Relaxed structures from a DFT study of these cases:
- a 2-atom Nb cluster on TiN(111), with a full layer of NH in the places of the next N
- a single Nb adatom on TiN(111), with a full layer of NH in the places of the next N
- a 3-atom Nb cluster on TiN(111), with a full layer of NH in the places of the next N
- a 4-atom Nb cluster on TiN(111), with a full layer of NH in the places of the next N
- a 5-atom Nb cluster on TiN(111), with a full layer of NH in the places of the next N
- a 6-atom Nb cluster on TiN(111), with a full layer of NH in the places of the next N

They can include metastable forms and reference structures, such as a clean host or a free molecule. Learned potentials proposed many of the starting structures, and made any amorphous part.

A slab (H12N48Nb3O12Ti48, net moment 0.8 μB), relaxed in r2SCAN+rVV10 with the first 48 atoms held:
123
Lattice="10.3475 0 0 -5.1737 8.9612 0 0 0 28.9" pbc="T T F"
O 1.725 0 2
O 6.898 0 2
O -0.862 1.494 2
O 4.311 1.494 2
O 1.725 2.987 2
O 6.898 2.987 2
O -0.862 4.481 2
O 4.311 4.481 2
O -3.449 5.974 2
O 1.725 5.974 2
O -0.862 7.468 2
O 4.311 7.468 2
Ti 3.449 0 2.95
Ti 8.623 0 2.95
Ti 0.862 1.494 2.95
Ti 6.036 1.494 2.95
Ti -1.725 2.987 2.95
Ti 3.449 2.987 2.95
Ti 0.862 4.481 2.95
Ti 6.036 4.481 2.95
Ti -1.725 5.974 2.95
Ti 3.449 5.974 2.95
Ti -4.312 7.468 2.95
Ti 0.862 7.468 2.95
N 0 0 4.17
N 5.174 0 4.17
N 2.587 1.494 4.17
N 7.761 1.494 4.17
N 0 2.987 4.17
N 5.174 2.987 4.17
N -2.587 4.481 4.17
N 2.587 4.481 4.17
N 0 5.974 4.17
N 5.174 5.974 4.17
N -2.587 7.468 4.17
N 2.587 7.468 4.17
Ti 1.725 0 5.389
Ti 6.898 0 5.389
Ti -0.862 1.494 5.389
Ti 4.311 1.494 5.389
Ti 1.725 2.987 5.389
Ti 6.898 2.987 5.389
Ti -0.862 4.481 5.389
Ti 4.311 4.481 5.389
Ti -3.449 5.974 5.389
Ti 1.725 5.974 5.389
Ti -0.862 7.468 5.389
Ti 4.311 7.468 5.389
N 8.627 -0.001 6.607
N 0.864 1.492 6.61
N 6.03 1.487 6.614
N 3.452 2.985 6.606
N 8.618 2.985 6.61
N 0.863 4.484 6.608
N 6.035 4.48 6.611
N -1.73 5.977 6.625
N 3.459 5.979 6.61
N -4.306 7.473 6.615
N 0.859 7.469 6.609
N -1.733 8.958 6.617
Ti 2.592 1.502 7.837
Ti 7.758 1.478 7.83
Ti -0.002 2.983 7.811
Ti 5.169 2.992 7.825
Ti 2.597 4.478 7.816
Ti 7.751 4.461 7.825
Ti 0.01 5.975 7.816
Ti 5.194 5.986 7.846
Ti 2.581 7.477 7.813
Ti 5.172 8.959 7.838
Ti -2.597 7.479 7.865
Ti -0.024 8.948 7.854
N 9.462 1.514 9.044
N 1.725 3.018 9.034
N 6.889 2.967 9.042
N -0.868 4.476 9.041
N 4.345 4.473 9.045
N -3.449 5.973 9.033
N 1.743 5.976 9.027
N -0.868 7.467 9.042
N 1.716 8.93 9.047
N 1.715 0.017 9.074
N 4.288 1.475 9.061
N 4.348 7.479 9.059
Ti 0.842 1.532 10.209
Ti 6.025 1.479 10.215
Ti -1.718 5.969 10.197
Ti 3.475 5.979 10.212
Ti 3.467 2.993 10.281
Ti 8.567 2.966 10.302
Ti 6.073 4.434 10.282
Ti 0.907 4.509 10.261
Ti 0.896 7.429 10.266
Ti 3.438 8.952 10.278
Ti 3.373 0.011 10.36
Ti -4.258 7.532 10.383
N 2.62 4.499 11.342
N 2.611 7.455 11.347
N 10.297 0.071 11.354
N 7.73 1.458 11.357
N 2.556 1.587 11.355
N 5.169 2.956 11.358
N 0.065 5.953 11.4
N -0.005 3.036 11.471
N 7.764 4.378 11.517
N 5.177 5.966 11.481
N -0.018 8.888 11.496
N -2.824 7.979 11.998
H 5.524 0.468 12.289
H 0.301 2.49 12.29
H 4.552 5.866 12.294
H 10.228 0.11 12.368
H 7.729 1.495 12.373
H 2.542 1.655 12.37
H 5.199 2.954 12.374
H 2.569 4.519 12.358
H 2.575 7.414 12.362
Nb -3.325 5.981 12.485
Nb -0.848 4.615 12.619
Nb -0.911 7.281 12.596
H -3.253 8.687 12.615
H -1.973 5.986 13.842
H -0.01 6.009 13.837

A slab (H12N48Nb3O12Ti48), relaxed in r2SCAN+rVV10 with the first 48 atoms held:
123
Lattice="10.3475 0 0 -5.1737 8.9612 0 0 0 28.9" pbc="T T F"
O 1.725 0 2
O 6.898 0 2
O -0.862 1.494 2
O 4.311 1.494 2
O 1.725 2.987 2
O 6.898 2.987 2
O -0.862 4.481 2
O 4.311 4.481 2
O -3.449 5.974 2
O 1.725 5.974 2
O -0.862 7.468 2
O 4.311 7.468 2
Ti 3.449 0 2.95
Ti 8.623 0 2.95
Ti 0.862 1.494 2.95
Ti 6.036 1.494 2.95
Ti -1.725 2.987 2.95
Ti 3.449 2.987 2.95
Ti 0.862 4.481 2.95
Ti 6.036 4.481 2.95
Ti -1.725 5.974 2.95
Ti 3.449 5.974 2.95
Ti -4.312 7.468 2.95
Ti 0.862 7.468 2.95
N 0 0 4.17
N 5.174 0 4.17
N 2.587 1.494 4.17
N 7.761 1.494 4.17
N 0 2.987 4.17
N 5.174 2.987 4.17
N -2.587 4.481 4.17
N 2.587 4.481 4.17
N 0 5.974 4.17
N 5.174 5.974 4.17
N -2.587 7.468 4.17
N 2.587 7.468 4.17
Ti 1.725 0 5.389
Ti 6.898 0 5.389
Ti -0.862 1.494 5.389
Ti 4.311 1.494 5.389
Ti 1.725 2.987 5.389
Ti 6.898 2.987 5.389
Ti -0.862 4.481 5.389
Ti 4.311 4.481 5.389
Ti -3.449 5.974 5.389
Ti 1.725 5.974 5.389
Ti -0.862 7.468 5.389
Ti 4.311 7.468 5.389
N 3.449 0 6.624
N 8.622 0 6.607
N 0.864 1.495 6.611
N 6.036 1.492 6.611
N -1.724 2.987 6.605
N 3.447 2.986 6.611
N 0.863 4.48 6.607
N 6.036 4.481 6.608
N -1.727 5.975 6.612
N 3.449 5.974 6.605
N -4.31 7.466 6.612
N 0.863 7.47 6.611
Ti 5.184 0 7.826
Ti 10.342 0 7.818
Ti 2.582 1.503 7.826
Ti 7.764 1.502 7.829
Ti -0.01 2.985 7.83
Ti 5.176 2.991 7.819
Ti -2.58 4.473 7.83
Ti 2.593 4.488 7.829
Ti 0.003 5.97 7.818
Ti 5.163 5.976 7.83
Ti -2.592 7.459 7.826
Ti 2.59 7.458 7.829
N 1.725 0 9.035
N 6.912 0 9.038
N -0.836 1.504 9.049
N 4.311 1.493 9.035
N 1.718 2.999 9.038
N 6.894 2.959 9.049
N -0.885 4.498 9.05
N 4.289 4.463 9.049
N 1.721 6.002 9.05
N 6.891 5.963 9.038
N -0.863 7.468 9.035
N 4.338 7.457 9.05
Ti 8.652 0 10.206
Ti 0.848 4.506 10.206
Ti 6.021 4.455 10.206
Ti 3.449 -0.001 10.268
Ti 6.072 1.441 10.291
Ti 0.891 1.55 10.292
Ti -1.724 2.987 10.3
Ti 3.386 2.992 10.291
Ti -1.789 5.97 10.292
Ti 3.449 5.974 10.3
Ti 6.064 7.41 10.292
Ti 0.897 7.521 10.292
N 7.807 1.482 11.355
N -0.013 3.033 11.354
N 7.727 4.447 11.355
N 2.553 4.514 11.355
N 5.161 5.928 11.355
N 2.633 7.48 11.355
N 0.061 0 11.489
N 5.289 0 11.483
N 2.53 1.592 11.482
N 5.143 2.934 11.489
N -0.031 6.027 11.489
N -2.645 7.369 11.483
H 9.765 0 12.293
H 5.464 3.492 12.292
H 0.29 5.47 12.293
H 7.774 1.441 12.37
H 0.039 3.027 12.37
H 2.534 4.466 12.37
H 7.707 4.495 12.37
H 5.213 5.935 12.37
H 2.601 7.522 12.37
Nb 1.876 0 12.604
Nb 4.235 1.362 12.603
Nb -0.939 7.6 12.603
H 4.806 0 13.942
H 2.772 1.173 13.943
H -2.402 7.788 13.943

A slab (H12N48Nb3O12Ti48), relaxed in RPBE with the first 48 atoms held:
123
Lattice="10.3475 0 0 -5.1737 8.9612 0 0 0 28.9" pbc="T T F"
O 1.725 0 2
O 6.898 0 2
O -0.862 1.494 2
O 4.311 1.494 2
O 1.725 2.987 2
O 6.898 2.987 2
O -0.862 4.481 2
O 4.311 4.481 2
O -3.449 5.974 2
O 1.725 5.974 2
O -0.862 7.468 2
O 4.311 7.468 2
Ti 3.449 0 2.95
Ti 8.623 0 2.95
Ti 0.862 1.494 2.95
Ti 6.036 1.494 2.95
Ti -1.725 2.987 2.95
Ti 3.449 2.987 2.95
Ti 0.862 4.481 2.95
Ti 6.036 4.481 2.95
Ti -1.725 5.974 2.95
Ti 3.449 5.974 2.95
Ti -4.312 7.468 2.95
Ti 0.862 7.468 2.95
N 0 0 4.17
N 5.174 0 4.17
N 2.587 1.494 4.17
N 7.761 1.494 4.17
N 0 2.987 4.17
N 5.174 2.987 4.17
N -2.587 4.481 4.17
N 2.587 4.481 4.17
N 0 5.974 4.17
N 5.174 5.974 4.17
N -2.587 7.468 4.17
N 2.587 7.468 4.17
Ti 1.725 0 5.389
Ti 6.898 0 5.389
Ti -0.862 1.494 5.389
Ti 4.311 1.494 5.389
Ti 1.725 2.987 5.389
Ti 6.898 2.987 5.389
Ti -0.862 4.481 5.389
Ti 4.311 4.481 5.389
Ti -3.449 5.974 5.389
Ti 1.725 5.974 5.389
Ti -0.862 7.468 5.389
Ti 4.311 7.468 5.389
N 8.623 0 6.641
N 0.856 1.504 6.648
N 6.03 1.484 6.648
N 3.449 2.987 6.642
N 8.618 2.99 6.642
N 0.863 4.486 6.642
N 6.041 4.478 6.642
N 3.461 5.974 6.648
N -4.307 7.471 6.642
N 0.863 7.462 6.642
N -1.73 8.959 6.642
N -1.724 5.974 6.657
Ti 2.591 1.497 7.873
Ti 7.765 1.49 7.873
Ti -0.021 3.023 7.918
Ti 5.169 2.989 7.873
Ti 2.588 4.475 7.873
Ti 7.747 4.457 7.9
Ti 0.027 5.974 7.9
Ti 5.215 5.974 7.918
Ti -2.6 7.491 7.9
Ti 2.587 7.473 7.873
Ti -0.021 8.925 7.918
Ti 5.169 8.959 7.873
N 1.714 0.018 9.132
N 4.287 1.468 9.118
N 9.46 1.519 9.118
N 1.715 3.022 9.118
N 6.888 2.97 9.132
N -0.872 4.497 9.123
N 4.346 4.472 9.118
N -3.43 5.974 9.123
N 1.745 5.974 9.132
N -0.872 7.451 9.122
N 4.346 7.476 9.118
N 1.715 8.927 9.118
Ti -1.725 5.974 10.224
Ti 8.623 0 10.341
Ti 0.853 1.51 10.295
Ti 6.026 1.477 10.295
Ti 3.449 2.987 10.341
Ti 3.469 5.974 10.295
Ti 3.403 0.001 10.422
Ti 8.576 2.986 10.422
Ti 6.058 4.44 10.422
Ti 0.887 4.521 10.422
Ti 0.887 7.428 10.422
Ti -4.289 7.509 10.422
N 10.311 0.045 11.466
N 7.74 1.44 11.466
N 2.566 1.548 11.466
N 5.138 2.942 11.466
N 2.644 4.472 11.466
N 2.644 7.477 11.466
N -0.002 2.991 11.631
N 5.178 5.974 11.631
N -0.002 8.958 11.631
N 7.548 4.112 11.997
N 0.425 5.974 11.997
N -2.799 7.836 11.997
H 5.502 0.569 12.429
H 0.329 2.419 12.428
H 4.517 5.975 12.428
H 10.238 0.081 12.486
H 7.745 1.358 12.486
H 2.572 1.63 12.486
H 5.063 2.906 12.486
H 2.712 4.426 12.486
H 2.712 7.523 12.486
H 7.146 3.417 12.675
Nb -0.911 4.565 12.701
Nb -3.353 5.974 12.7
H 1.228 5.975 12.675
Nb -0.911 7.384 12.7
H -3.201 8.532 12.675

A slab (H12N48Nb3O12Ti48), relaxed in PBEsol with the first 48 atoms held:
123
Lattice="10.3475 0 0 -5.1737 8.9612 0 0 0 28.9" pbc="T T F"
O 1.725 0 2
O 6.898 0 2
O -0.862 1.494 2
O 4.311 1.494 2
O 1.725 2.987 2
O 6.898 2.987 2
O -0.862 4.481 2
O 4.311 4.481 2
O -3.449 5.974 2
O 1.725 5.974 2
O -0.862 7.468 2
O 4.311 7.468 2
Ti 3.449 0 2.95
Ti 8.623 0 2.95
Ti 0.862 1.494 2.95
Ti 6.036 1.494 2.95
Ti -1.725 2.987 2.95
Ti 3.449 2.987 2.95
Ti 0.862 4.481 2.95
Ti 6.036 4.481 2.95
Ti -1.725 5.974 2.95
Ti 3.449 5.974 2.95
Ti -4.312 7.468 2.95
Ti 0.862 7.468 2.95
N 0 0 4.17
N 5.174 0 4.17
N 2.587 1.494 4.17
N 7.761 1.494 4.17
N 0 2.987 4.17
N 5.174 2.987 4.17
N -2.587 4.481 4.17
N 2.587 4.481 4.17
N 0 5.974 4.17
N 5.174 5.974 4.17
N -2.587 7.468 4.17
N 2.587 7.468 4.17
Ti 1.725 0 5.389
Ti 6.898 0 5.389
Ti -0.862 1.494 5.389
Ti 4.311 1.494 5.389
Ti 1.725 2.987 5.389
Ti 6.898 2.987 5.389
Ti -0.862 4.481 5.389
Ti 4.311 4.481 5.389
Ti -3.449 5.974 5.389
Ti 1.725 5.974 5.389
Ti -0.862 7.468 5.389
Ti 4.311 7.468 5.389
N 3.445 -0.001 6.598
N 8.623 0 6.597
N 0.857 1.504 6.602
N 6.03 1.484 6.602
N 3.449 2.987 6.597
N 8.618 2.988 6.598
N 0.864 4.485 6.598
N 6.039 4.477 6.598
N -1.724 5.974 6.609
N 3.461 5.974 6.602
N -4.309 7.471 6.598
N 0.864 7.463 6.598
Ti 10.341 0.003 7.8
Ti 2.588 1.501 7.8
Ti 7.762 1.486 7.8
Ti -0.02 3.022 7.842
Ti 5.167 2.985 7.8
Ti 2.593 4.476 7.8
Ti 7.746 4.455 7.819
Ti 0.029 5.974 7.819
Ti 5.214 5.974 7.841
Ti -2.602 7.493 7.819
Ti 2.593 7.472 7.8
Ti -0.02 8.927 7.841
N 1.713 0.021 9.022
N 4.289 1.474 9.015
N 9.463 1.514 9.015
N 1.719 3.017 9.015
N 6.887 2.967 9.022
N -0.872 4.498 9.012
N 4.34 4.471 9.015
N -3.429 5.974 9.012
N 1.749 5.974 9.022
N -0.872 7.451 9.012
N 4.34 7.477 9.015
N 1.719 8.932 9.015
Ti -1.724 5.975 10.078
Ti 8.623 0 10.214
Ti 0.855 1.506 10.172
Ti 6.029 1.481 10.172
Ti 3.449 2.987 10.214
Ti 3.464 5.974 10.172
Ti 3.407 0.013 10.262
Ti 8.581 2.974 10.263
Ti 6.046 4.438 10.263
Ti 0.895 4.511 10.263
Ti 0.895 7.438 10.262
Ti -4.302 7.511 10.263
N 10.321 0.039 11.316
N 2.567 1.536 11.316
N 7.741 1.451 11.316
N 5.147 2.949 11.316
N 2.634 4.477 11.316
N 2.634 7.472 11.316
N -0.006 2.999 11.448
N 5.187 5.974 11.448
N -0.006 8.951 11.448
N 7.562 4.138 11.767
N 0.396 5.974 11.766
N -2.784 7.81 11.765
H 10.252 0.053 12.34
H 5.497 0.56 12.256
H 7.762 1.384 12.34
H 2.589 1.603 12.34
H 0.324 2.427 12.255
H 5.078 2.934 12.34
H 2.68 4.425 12.34
H 4.526 5.975 12.255
H 2.681 7.524 12.34
H 7.153 3.428 12.441
H 1.215 5.975 12.44
H -3.194 8.52 12.438
Nb -0.917 4.575 12.48
Nb -3.341 5.974 12.48
Nb -0.916 7.375 12.479

A slab (H12N48Nb3O12Ti48, net moment 2.4 μB), relaxed in RPBE with the first 48 atoms held:
123
Lattice="10.3475 0 0 -5.1737 8.9612 0 0 0 28.9" pbc="T T F"
O 1.725 0 2
O 6.898 0 2
O -0.862 1.494 2
O 4.311 1.494 2
O 1.725 2.987 2
O 6.898 2.987 2
O -0.862 4.481 2
O 4.311 4.481 2
O -3.449 5.974 2
O 1.725 5.974 2
O -0.862 7.468 2
O 4.311 7.468 2
Ti 3.449 0 2.95
Ti 8.623 0 2.95
Ti 0.862 1.494 2.95
Ti 6.036 1.494 2.95
Ti -1.725 2.987 2.95
Ti 3.449 2.987 2.95
Ti 0.862 4.481 2.95
Ti 6.036 4.481 2.95
Ti -1.725 5.974 2.95
Ti 3.449 5.974 2.95
Ti -4.312 7.468 2.95
Ti 0.862 7.468 2.95
N 0 0 4.17
N 5.174 0 4.17
N 2.587 1.494 4.17
N 7.761 1.494 4.17
N 0 2.987 4.17
N 5.174 2.987 4.17
N -2.587 4.481 4.17
N 2.587 4.481 4.17
N 0 5.974 4.17
N 5.174 5.974 4.17
N -2.587 7.468 4.17
N 2.587 7.468 4.17
Ti 1.725 0 5.389
Ti 6.898 0 5.389
Ti -0.862 1.494 5.389
Ti 4.311 1.494 5.389
Ti 1.725 2.987 5.389
Ti 6.898 2.987 5.389
Ti -0.862 4.481 5.389
Ti 4.311 4.481 5.389
Ti -3.449 5.974 5.389
Ti 1.725 5.974 5.389
Ti -0.862 7.468 5.389
Ti 4.311 7.468 5.389
N 8.622 0.016 6.643
N 0.862 1.497 6.639
N 6.038 1.491 6.643
N 3.453 2.98 6.638
N 0.864 4.481 6.641
N 3.453 5.982 6.638
N -4.31 7.471 6.643
N 0.862 7.464 6.639
N -1.726 8.946 6.643
N -1.726 2.996 6.651
N 6.038 4.481 6.653
N -1.725 5.966 6.651
Ti 0.003 0.003 7.882
Ti 2.587 1.473 7.881
Ti 7.754 1.529 7.915
Ti 0.006 2.991 7.891
Ti 5.179 2.97 7.893
Ti 2.597 4.481 7.863
Ti 7.756 4.481 7.933
Ti 0.006 5.97 7.891
Ti 5.179 5.992 7.893
Ti -2.594 7.432 7.915
Ti 2.587 7.489 7.881
Ti 0.002 8.958 7.882
N 6.894 0.013 9.116
N -0.868 1.518 9.13
N 4.312 1.475 9.115
N 1.738 2.985 9.105
N -0.862 4.481 9.148
N 4.31 4.481 9.102
N 1.738 5.977 9.105
N -0.868 7.444 9.13
N 4.312 7.487 9.115
N -3.453 8.948 9.116
N 6.891 2.997 9.154
N 6.891 5.965 9.154
Ti 3.462 0 10.329
Ti 8.636 0.001 10.329
Ti 3.421 2.974 10.322
Ti 5.953 4.481 10.303
Ti 3.421 5.988 10.322
Ti 6.012 1.45 10.355
Ti 0.871 1.486 10.357
Ti -1.687 3.008 10.428
Ti 0.893 4.481 10.355
Ti -1.687 5.953 10.428
Ti -4.335 7.512 10.355
Ti 0.871 7.475 10.357
N -0.008 0.018 11.479
N 2.593 1.478 11.462
N 0.084 2.961 11.47
N 2.603 4.481 11.457
N 0.084 6 11.47
N 2.592 7.483 11.462
N -0.008 8.943 11.479
N 7.75 1.508 11.637
N 5.13 2.958 11.592
N 5.13 6.003 11.592
N -2.597 7.453 11.637
N -2.032 4.481 12.038
H 8.001 0.874 12.408
H 4.455 3.011 12.374
H 4.455 5.95 12.374
H -2.347 8.087 12.408
H -0.001 0.023 12.5
H 2.569 1.519 12.483
H 0.142 2.923 12.489
H 2.565 4.481 12.478
H 0.143 6.039 12.489
H 2.57 7.442 12.483
H -0.001 8.939 12.5
H -1.183 4.481 12.628
Nb 6.837 3.17 12.729
Nb 6.837 5.792 12.729
Nb 6.283 4.481 14.96

A slab (H12N48Nb3O12Ti48, net moment 2.2 μB), relaxed in PBEsol with the first 48 atoms held:
123
Lattice="10.3475 0 0 -5.1737 8.9612 0 0 0 28.9" pbc="T T F"
O 1.725 0 2
O 6.898 0 2
O -0.862 1.494 2
O 4.311 1.494 2
O 1.725 2.987 2
O 6.898 2.987 2
O -0.862 4.481 2
O 4.311 4.481 2
O -3.449 5.974 2
O 1.725 5.974 2
O -0.862 7.468 2
O 4.311 7.468 2
Ti 3.449 0 2.95
Ti 8.623 0 2.95
Ti 0.862 1.494 2.95
Ti 6.036 1.494 2.95
Ti -1.725 2.987 2.95
Ti 3.449 2.987 2.95
Ti 0.862 4.481 2.95
Ti 6.036 4.481 2.95
Ti -1.725 5.974 2.95
Ti 3.449 5.974 2.95
Ti -4.312 7.468 2.95
Ti 0.862 7.468 2.95
N 0 0 4.17
N 5.174 0 4.17
N 2.587 1.494 4.17
N 7.761 1.494 4.17
N 0 2.987 4.17
N 5.174 2.987 4.17
N -2.587 4.481 4.17
N 2.587 4.481 4.17
N 0 5.974 4.17
N 5.174 5.974 4.17
N -2.587 7.468 4.17
N 2.587 7.468 4.17
Ti 1.725 0 5.389
Ti 6.898 0 5.389
Ti -0.862 1.494 5.389
Ti 4.311 1.494 5.389
Ti 1.725 2.987 5.389
Ti 6.898 2.987 5.389
Ti -0.862 4.481 5.389
Ti 4.311 4.481 5.389
Ti -3.449 5.974 5.389
Ti 1.725 5.974 5.389
Ti -0.862 7.468 5.389
Ti 4.311 7.468 5.389
N 8.622 0.014 6.597
N 0.863 1.496 6.595
N 6.038 1.489 6.597
N -1.726 2.995 6.605
N 3.452 2.979 6.594
N 0.865 4.481 6.596
N 6.038 4.481 6.606
N -1.725 5.966 6.605
N 3.452 5.982 6.594
N -4.31 7.472 6.597
N 0.863 7.465 6.595
N -1.725 8.947 6.597
Ti 0.002 0.006 7.811
Ti 2.587 1.474 7.809
Ti 7.753 1.526 7.836
Ti 0.007 2.992 7.812
Ti 5.179 2.968 7.812
Ti 2.597 4.481 7.793
Ti 0.007 5.97 7.812
Ti 5.179 5.993 7.812
Ti -2.594 7.436 7.836
Ti 2.587 7.487 7.809
Ti 0.002 8.956 7.811
Ti 7.756 4.481 7.851
N 6.896 0.012 9.013
N -0.863 1.512 9.021
N 4.31 1.475 9.01
N 1.737 2.984 9.004
N 6.892 2.996 9.044
N -0.856 4.481 9.033
N 4.304 4.481 8.994
N 1.737 5.977 9.004
N 6.892 5.966 9.044
N -0.863 7.449 9.021
N 4.31 7.487 9.01
N -3.451 8.95 9.013
Ti 5.944 4.481 10.15
Ti 8.632 0.002 10.201
Ti 6.008 1.445 10.213
Ti 0.873 1.488 10.225
Ti 3.424 2.973 10.193
Ti 0.894 4.481 10.223
Ti 3.424 5.989 10.193
Ti -4.339 7.517 10.213
Ti 0.873 7.474 10.225
Ti -1.715 8.96 10.201
Ti -1.676 2.995 10.261
Ti -1.676 5.966 10.261
N -0.007 0.017 11.321
N 2.592 1.479 11.308
N 0.074 2.966 11.312
N 2.606 4.481 11.302
N 0.074 5.995 11.312
N 2.592 7.483 11.308
N -0.007 8.945 11.321
N 5.127 2.962 11.409
N 5.127 6 11.409
N 7.753 1.509 11.462
N -2.594 7.453 11.462
N -2.056 4.481 11.795
H 8.01 0.872 12.237
H 4.479 3.047 12.222
H 4.478 5.914 12.222
H -2.337 8.09 12.237
H 0.004 0.009 12.345
H 2.575 1.529 12.332
H 0.109 2.919 12.335
H 2.567 4.481 12.327
H 0.109 6.042 12.335
H 2.575 7.432 12.332
H 0.004 8.952 12.345
H -1.188 4.481 12.367
Nb 6.843 3.171 12.498
Nb 6.843 5.791 12.498
Nb 6.304 4.482 14.664

A slab (H12N48Nb4O12Ti48, net moment 1.9 μB), relaxed in r2SCAN+rVV10 with the first 48 atoms held:
124
Lattice="10.3475 0 0 -5.1737 8.9612 0 0 0 28.9" pbc="T T F"
O 1.725 0 2
O 6.898 0 2
O -0.862 1.494 2
O 4.311 1.494 2
O 1.725 2.987 2
O 6.898 2.987 2
O -0.862 4.481 2
O 4.311 4.481 2
O -3.449 5.974 2
O 1.725 5.974 2
O -0.862 7.468 2
O 4.311 7.468 2
Ti 3.449 0 2.95
Ti 8.623 0 2.95
Ti 0.862 1.494 2.95
Ti 6.036 1.494 2.95
Ti -1.725 2.987 2.95
Ti 3.449 2.987 2.95
Ti 0.862 4.481 2.95
Ti 6.036 4.481 2.95
Ti -1.725 5.974 2.95
Ti 3.449 5.974 2.95
Ti -4.312 7.468 2.95
Ti 0.862 7.468 2.95
N 0 0 4.17
N 5.174 0 4.17
N 2.587 1.494 4.17
N 7.761 1.494 4.17
N 0 2.987 4.17
N 5.174 2.987 4.17
N -2.587 4.481 4.17
N 2.587 4.481 4.17
N 0 5.974 4.17
N 5.174 5.974 4.17
N -2.587 7.468 4.17
N 2.587 7.468 4.17
Ti 1.725 0 5.389
Ti 6.898 0 5.389
Ti -0.862 1.494 5.389
Ti 4.311 1.494 5.389
Ti 1.725 2.987 5.389
Ti 6.898 2.987 5.389
Ti -0.862 4.481 5.389
Ti 4.311 4.481 5.389
Ti -3.449 5.974 5.389
Ti 1.725 5.974 5.389
Ti -0.862 7.468 5.389
Ti 4.311 7.468 5.389
N 3.442 0.013 6.613
N 0.855 1.494 6.614
N 6.036 1.494 6.609
N -1.721 2.981 6.614
N 3.453 2.994 6.615
N 0.862 4.481 6.624
N 6.051 4.481 6.613
N -1.721 5.981 6.614
N 3.453 5.968 6.615
N -4.312 7.468 6.609
N 0.855 7.468 6.615
N 3.441 8.948 6.613
Ti 5.164 0.006 7.837
Ti 7.76 1.483 7.837
Ti 5.184 2.992 7.837
Ti 5.183 5.969 7.837
Ti -2.588 7.479 7.837
Ti 5.164 8.955 7.837
Ti 2.564 1.533 7.859
Ti -0.005 2.979 7.853
Ti -2.541 4.481 7.859
Ti 2.597 4.481 7.853
Ti -0.005 5.983 7.853
Ti 2.564 7.428 7.859
N 1.714 0.012 9.04
N 4.306 1.509 9.04
N 6.914 2.984 9.04
N -3.433 5.978 9.04
N 4.306 7.452 9.04
N 1.713 8.949 9.04
N 9.478 1.481 9.052
N 1.713 3.008 9.079
N -0.838 4.481 9.079
N 4.325 4.481 9.052
N 1.712 5.953 9.079
N -0.869 7.48 9.052
Ti 3.439 0.018 10.24
Ti 0.862 4.48 10.19
Ti 6.057 4.481 10.24
Ti 3.439 8.944 10.24
Ti 0.833 1.444 10.262
Ti 6.036 1.494 10.264
Ti 8.594 2.937 10.261
Ti 3.507 2.989 10.264
Ti -1.752 6.025 10.264
Ti 3.506 5.973 10.264
Ti -4.311 7.468 10.264
Ti 0.833 7.516 10.264
N 5.157 0.047 11.355
N 7.729 1.457 11.355
N 5.222 2.979 11.355
N 5.222 5.984 11.355
N -2.619 7.506 11.355
N 5.157 8.916 11.355
N 2.589 1.49 11.5
N 7.756 4.481 11.5
N 2.589 7.472 11.502
N -0.185 2.667 11.765
N 2.962 4.481 11.773
N -0.187 6.301 11.772
H 2.898 0.948 12.32
H 7.132 4.479 12.32
H 2.901 8.015 12.319
H 5.198 0.106 12.37
H 7.659 1.465 12.37
H -0.604 1.942 12.38
H 5.253 2.915 12.37
H 3.799 4.482 12.388
H 5.253 6.048 12.37
H -0.604 7.026 12.389
H -2.689 7.5 12.37
H 5.199 8.858 12.37
Nb 1.672 3.079 12.602
Nb -0.757 4.482 12.601
Nb 1.672 5.883 12.603
Nb 0.857 4.474 14.676
